Q: What does AM05 give for ordered Sr$_{1.5}$Ca$_{0.5}$SO (P4/mmm)?
A: The mean electron effective mass is 0.41 electron masses.

Task: estimate the HLE17 result for Cu$_{2}$CdSiS$_{2}$Se$_{2}$ (C2).
Answer: mean electron effective mass 0.21 electron masses

Q: What does r2SCAN give for CsScTe$_{2}$ (P6$_{3}$/mmc)?
A: The mean electron effective mass is 0.61 electron masses.

Q: What does r2SCAN give for KTl2NbSe4 (I-42m) (remark: doubtful)?
A: The mean electron effective mass is 1.03 electron masses.

Task: estimate the PBEsol result for CsRbThPbS$_{4}$ (P2/m).
Answer: mean electron effective mass 0.71 electron masses

Q: What does HLE17 give for ordered Rb$_{0.5}$K$_{0.5}$ScS$_{2}$ (P$\bar{6}$m2)?
A: The mean electron effective mass is 1.10 electron masses.

Task: estimate the PBEsol result for ordered Rb$_{0.5}$Na$_{0.5}$TaO$_{3}$ (Fm$\bar{3}$m).
Answer: mean electron effective mass 0.39 electron masses

Task: estimate the PBEsol result for Li$_{2}$Bi$_{2}$O$_{2}$SSe (P4mm).
Answer: mean electron effective mass 0.25 electron masses

Q: What does N12 give for ordered Si$_{1.75}$Ge$_{1.25}$P$_{4}$ (P1)?
A: The mean electron effective mass is 0.62 electron masses.

Task: estimate the r2SCAN+D4 result for Rb2Na2ThO4 (C2/m).
Answer: mean electron effective mass 0.56 electron masses

Task: estimate the r2SCAN result for La$_{2}$Al$_{2}$O$_{2}$Se$_{3}$S (Pmc2$_{1}$).
Answer: mean electron effective mass 0.79 electron masses

Q: What does rSCAN give for ordered Ga$_{0.5}$Al$_{0.5}$N (P3m1) (fixed InAlN$_{2}$ cell)?
A: The mean electron effective mass is 0.18 electron masses.

Task: estimate the PBEsol+D3(BJ) result for ordered K$_{2}$Si$_{0.5}$Ge$_{0.5}$As$_{2}$ (I222).
Answer: mean electron effective mass 1.10 electron masses

Task: estimate the r2SCAN result for pseudocubic Si3P4 (P-43m).
Answer: mean electron effective mass 0.38 electron masses

Task: estimate the LDA result for Na$_{2}$AlH$_{5}$ (P4/mmm).
Answer: mean electron effective mass 0.41 electron masses

Task: estimate the PBEsol result for GeAlGaO4 (Cc) (remark: doubtful).
Answer: mean electron effective mass 1.29 electron masses

Q: What does PBEsol give for Cs$_{2}$Pb$_{2}$STe$_{2}$ (C2/m)?
A: The mean electron effective mass is 0.61 electron masses.

Task: estimate the PBEsol result for ordered Ga$_{0.625}$Sc$_{0.375}$N (P3m1).
Answer: mean electron effective mass 0.24 electron masses

Q: What does WC give for Pb$_{2}$SnMgSe$_{4}$ (Pm)?
A: The mean electron effective mass is 0.44 electron masses.

Q: What does optB88-vdW give for ordered Rb$_{0.5}$Na$_{0.5}$LiTe (P4mm)?
A: The mean electron effective mass is 0.25 electron masses.

Q: What does r2SCAN+D3(BJ) give for CSbO3 (R-3m)?
A: The mean electron effective mass is 0.39 electron masses.

Q: What does r2SCAN give for CaHN (Pnma)?
A: The mean electron effective mass is 0.67 electron masses.

Q: What does AM05 give for CdSbO2I (P21/m)?
A: The mean electron effective mass is 0.43 electron masses.

Task: estimate the r2SCAN+D3(BJ)-ATM result for Cs$_{2}$YLuS$_{4}$ (P$\bar{3}$m1).
Answer: mean electron effective mass 0.49 electron masses

Task: estimate the r2SCAN result for K$_{2}$CaGeO$_{4}$ (I$\bar{4}$).
Answer: mean electron effective mass 0.45 electron masses

Q: What does rev-vdW-DF2 give for Pb$_{3}$MgSnTe$_{5}$ (R3m)?
A: The mean electron effective mass is 0.16 electron masses.

Task: estimate the N12 result for ScPS2Se2 (C2).
Answer: mean electron effective mass 1.14 electron masses

Task: estimate the WC result for LiNbPtZn (F-43m).
Answer: mean electron effective mass 0.20 electron masses

Q: What does r2SCAN give for KNbSe$_{3}$ (R$\bar{3}$)?
A: The mean electron effective mass is 2.04 electron masses.

Task: estimate the PBEsol result for ZnSiO$_{3}$ (P$\bar{1}$).
Answer: mean electron effective mass 0.42 electron masses

Task: estimate the PBEsol result for NaGaIn$_{2}$Cl$_{6}$ (R$\bar{3}$).
Answer: mean electron effective mass 0.88 electron masses

Task: estimate the r2SCAN result for BiGaSeO$_{6}$ (P312).
Answer: mean electron effective mass 0.77 electron masses